First-principles data

substrate-free Hf0.5Zr0.5O2 film with a thickness of 5 cation layers, cut parallel to the (111) plane of the polar Pca21 crystal, polar axis c, Hf and Zr in alternate planes, with 1 × (O replaced by N on the positive face and O replaced by F on the negative face) per 45 Å² cell
functional: r2SCAN on r2SCAN+rVV10 geometries
remark: not checked against measurements
surface energy σ (mean of both faces, relative to the crystal and free HF and NH3 and H2O at 0 K): 1.44 J m⁻²
energy relative to the bulk monoclinic (P21/c) phase and free HF and NH3 and H2O at 0 K: 461.1 meV per cation
parent bulk phase energy with the monoclinic (P21/c) bulk set to zero: 54.6 meV per cation
energy change from the bare film (per pair of charges put on the faces, taking up HF and NH3 and giving off H2O, negative if favorable): 0.120 eV
vacuum level (VL) offset of the +P face with respect to the −P face: -0.26 eV

a free-standing (100) film of 6 cation layers cut from monoclinic (P21/c) ZrO2, with 2 × (O added as a peroxide) on each face per 28 Å² cell
functional: HSE06 on r2SCAN+rVV10 geometries
remark: not checked against measurements
surface energy σ (mean of both faces, relative to the crystal and free O2 at 0 K): 2.09 J m⁻²
total energy referenced to the bulk monoclinic (P21/c) crystal and isolated O2 molecules at T = 0 K: 602.9 meV per cation
ΔE per O added as peroxide (from bare film + O2, ΔE < 0 favourable): 0.405 eV
absolute vacuum-level difference between the two surfaces: 0.01 eV
IE shift vs. bare film (from bulk Ev, avg. of both faces): 1.49 eV

cubic MgO (100) slab model (rock salt, Fm-3m, 6 cation layers, no substrate), bare surfaces
functional: one-shot HSE06 on r2SCAN+rVV10 orbitals and geometries
remark: not checked against measurements
surface energy σ (mean of both faces): 0.98 J m⁻²
energy relative to the bulk rock salt (Fm-3m) phase: 178.7 meV per cation

TiN (space group Fm-3m), (9 -1 1) face, unreconstructed stepped surface with (100) terraces, edge termination favoured by PBEsol at midpoint chemical potentials, minimum coordination number 3 (on N), N-enriched by 0.5 atoms per period vs. bulk and terraces
functional: LDA on rescaled PBEsol geometries
remark: not checked against measurements
surface energy σ (chemical potentials midway between the pure elements' limits): 2.14 J m⁻²

freestanding anatase-phase (I41/amd) TiO2 nanosheet with (101) faces and 6 cation layers, bare surfaces
functional: one-shot HSE06 on r2SCAN+rVV10 orbitals and geometries
remark: not checked against measurements
surface energy σ (mean of both faces): 0.59 J m⁻²

substrate-free SnO2 film (tetragonal rutile, P42/mnm) with (001) orientation and 8 layers of cations, bare surfaces
functional: LDA on r2SCAN+rVV10 geometries
remark: not checked against measurements
surface energy σ (mean of both faces): 2.23 J m⁻²
relative energy with respect to the bulk rutile phase (P42/mnm): 782.9 meV per cation
absolute vacuum-level difference between the two surfaces: 0.00 eV

AlNi (space group Pm-3m), (6 -1 1) face, unreconstructed, vicinal to Al-ended (100), lowest-energy edge termination in PBEsol at midway chemical potentials, whose least coordinated atom is Al with 7 neighbours, with 1 fewer Al atom per period than the crystal and its terraces would have
functional: RPBE on rescaled PBEsol geometries
remark: not checked against measurements
surface energy σ (chemical potentials midway between the pure elements' limits): 1.88 J m⁻²

NiSi2 (space group Fm-3m), (311) slab, outer planes as cut: Si/Si/Ni/Si at depths of 0.0/0.8/1.2/1.6 Å
functional: rev-vdW-DF2
remark: not checked against measurements; in this method the crystal is unstable against its neighbouring phases
surface energy σ (at mid-range chemical potentials): 1.54 J m⁻²
surface energy σ (Si-poor limit): 1.54 J m⁻²
surface energy σ (Si-rich limit): 1.55 J m⁻²

a free-standing (-201) film of 6 cation layers cut from β (C2/m) Ga2O3, indexed on a 12.2 × 3.0 × 5.8 Å cell, bare
functional: r2SCAN on r2SCAN+rVV10 geometries
remark: not checked against measurements
surface energy σ (mean of both faces): 1.08 J m⁻²
energy relative to the bulk β (C2/m) phase: 251.9 meV per cation
absolute vacuum-level difference between the two surfaces: 0.00 eV

substrate-free HfO2 film 10 cation layers thick, cut parallel to the (110) plane of the monoclinic P21/c crystal, bare surfaces
functional: LDA on r2SCAN+rVV10 geometries
remark: not checked against measurements
surface energy σ (mean of both faces): 1.72 J m⁻²
excess energy over the monoclinic bulk crystal (space group P21/c): 406.8 meV per cation
absolute vacuum-level difference between the two surfaces: 0.00 eV

ScAl3, (332) slab, L12 structure, unreconstructed, vicinal to (111), second lowest-energy edge termination in PBEsol at midway chemical potentials, whose least coordinated atom is Sc with 7 neighbours, with 0.33 more Sc atoms per period than the crystal and its terraces would have
functional: RPBE on rescaled PBEsol geometries
remark: not checked against measurements
surface energy σ (chemical potentials midway between the pure elements' limits): 1.22 J m⁻²

Al (space group Fm-3m), (112) surface, unreconstructed, vicinal to (111)
functional: GGA-PBEsol
remark: not checked against measurements
surface energy σ: 1.13 J m⁻²
experiment: Al (Fm-3m): mean surface energy 1.14 J/m² (in ultra high vacuum or helium)

CoSi2, (331) surface, fluorite structure, unreconstructed, terrace ending in a whole Si-Co-Si layer, vicinal to (111), second lowest-energy edge termination in PBEsol at midway chemical potentials, whose least coordinated atom is Si with 4 neighbours, with 1 more Si atom per period than the crystal and its terraces would have
functional: r2SCAN+rVV10 on rescaled PBEsol geometries
remark: not checked against measurements
surface energy σ (chemical potentials midway between the pure elements' limits): 2.48 J m⁻²

substrate-free GeO2 film (tetragonal rutile, P42/mnm) with (101) orientation and 6 layers of cations, 2×1 lateral supercell (A = 46 Å²), top and bottom surfaces each carrying 5 H2O
functional: PBEsol on r2SCAN+rVV10 geometries
remark: the same calculation in r2SCAN+rVV10 missed its lab check
surface energy σ (mean of both faces, relative to the crystal and free H2O at 0 K): -0.79 J m⁻²
adsorption energy per H2O relative to the bare film (negative if favorable): -1.386 eV

(10-10) slab in vacuum with 6 cation layers cleaved from bulk wurtzite ZnO (space group P6_3mc), pristine surface, (2×1) cell
functional: r2SCAN+rVV10
remark: not checked against measurements
surface energy σ (mean of both faces): 1.29 J m⁻²
energy above the bulk wurtzite phase (P63mc): 225.9 meV per cation
absolute vacuum-level difference between the two surfaces: 0.01 eV

cubic AlN (110) slab model (rock salt, Fm-3m, 12 cation layers, no substrate), bare surfaces
functional: PBEsol on r2SCAN+rVV10 geometries
remark: not checked against measurements
surface energy σ (mean of both faces): 3.43 J m⁻²
energy above the bulk wurtzite phase (P63mc): 616.4 meV per cation
energy of the crystal that it was cut from relative to the bulk wurtzite (P63mc) phase: 207.2 meV per cation
absolute vacuum-level difference between the two surfaces: 0.00 eV

Rh2Si (space group Pnma), (011) surface, outer planes as cut: Rh2/Rh2/Rh2/Si2 at depths of 0.0/0.4/1.3/1.4 Å, axes: 5.5 × 3.9 × 7.4 Å
functional: RPBE//rev-vdW-DF2
remark: not checked against measurements
surface energy σ (at mid-range chemical potentials): 2.19 J m⁻²

free-standing (100) film of 6 cation layers cut from body-centred tetragonal (P42/mnm) GaN, hkl for a 5.5 × 5.5 × 3.2 Å cell, 2×1 in-plane cell, +2 H2O per face per 35 Å²
functional: r2SCAN+rVV10
remark: this method missed its lab check
surface energy σ (mean of both faces, relative to the crystal and free H2O at 0 K): -0.43 J m⁻²
adsorption energy per H2O relative to the bare film (negative if favorable): -2.086 eV

Cu (space group Fm-3m), (221) slab, unreconstructed (111) vicinal
functional: r2SCAN+rVV10 on rescaled PBEsol geometries
remark: not checked against measurements
surface energy σ: 2.02 J m⁻²
experiment: Cu (Fm-3m): mean surface energy 1.75 J/m² (in ultra high vacuum or helium)

(001) slab in vacuum with 4 cation layers cleaved from bulk θ-Al2O3 (space group C2/m), indices defined for lattice constants 11.8, 2.9, 5.6 Å, nothing adsorbed
functional: one-shot HSE06 on r2SCAN+rVV10 orbitals and geometries
remark: not checked against measurements; it may have no barrier to the lower form; only metastable
surface energy σ (mean of both faces): 2.38 J m⁻²
energy relative to the bulk α (corundum, R-3c) phase: 680.0 meV per cation

Mo5Si3 (space group I4/mcm), (110) slab, outer planes as cut: Si/Mo2/Si2/Mo2 at depths of 0.0/0.1/1.1/2.1 Å, axes: 9.7 × 9.7 × 4.9 Å
functional: optB88-vdW//rev-vdW-DF2
remark: not checked against measurements
surface energy σ (at mid-range chemical potentials): 2.62 J m⁻²

Pd2Si (space group P-62m), (0001) slab, outer planes as cut: Pd3Si2/Pd3Si/Pd3Si2/Pd3Si at depths of 0.0/1.7/3.5/5.2 Å
functional: r2SCAN+rVV10//rev-vdW-DF2
remark: not checked against measurements
surface energy σ (at mid-range chemical potentials): 1.77 J m⁻²